Computed values

Formula & System & Theory & Remark & Result \\
\hline
hydroxylated α-Al$_{2}$O$_{3}$(0001) slab carrying 15.3 bridging OH groups per square nanometer of surface & O atom (in a molecule with no bond to the surface; bonded to P; accepting 2 H bonds from O) of intact adsorbed BuPO3H2, adsorbed at an areal density of 0.73/nm² & r²SCAN ΔSCF on r²SCAN+rVV10 geometries & not checked against measurements & core-level O 1s binding-energy shift (relative to O bonded to P in gaseous BuPO3H2) -1.50 eV; initial-state part of the O 1s shift (relative to O bonded to P in gaseous BuPO3H2) -0.36 eV; final-state (screening) part of the O 1s shift (relative to O bonded to P in gaseous BuPO3H2) -1.14 eV \\
reaction Rh(hfac)(CO)2* → Rh(CO)2* + hfac* on Rh(111) precovered with 10.2 Si per nm² & 1.57 nm² cell, hfac: hexafluoroacetylacetonate & optB88-vdW//rev-vdW-DF2 & the same calculation in rev-vdW-DF2 missed its lab check on clean surfaces' barriers; the surface itself rearranges & barrier height from the adsorbed reactant to the transition state 0.28 eV \\
CH$_{3}$N(CH$_{2}$)CH$_{2}$CH$_{2}$N(CH$_{3}$)CH$_{3}$ adsorbed on the (10$\bar{1}$1) facet of Ni$_{2}$Al$_{3}$ with Al as the terminating layer & - & rev-vdW-DF2 & - & minimum adsorbate–surface C–Al distance 2.08 Å; minimum adsorbate–surface N–Al distance 2.12 Å; max. C-N bond length (adsorbate) 1.53 Å; C-C bond length of the adsorbed species 1.54 Å \\
pristine (0001) facet of Co & ordered monolayer of the phosphonic acid C6H6F9O3P (R-PO(OH)2 → RPO3H* + ½ H2, R = 1H,1H,2H,2H-perfluorohexyl), molecules packed at 2.72 per nm², 1 to a cell & BEEF-vdW on rev-vdW-DF2 geometries & not checked against measurements & reaction energy per molecule relative to the uncoated surface and gas-phase molecules (negative = favorable) -1.48 eV; substrate workfunction (WF) before SAM deposition 5.14 eV \\